DFT results

lithium hafnium nitride (Li2Hf3N4) (R-3m, No. 166) was studied in r²SCAN, where its density equals 10.51 g/cm³, its energy above competing phases equals 38 meV/atom, its cohesive energy equals 6.19 eV/atom and its states at Fermi level equals 0.19 per eV per atom.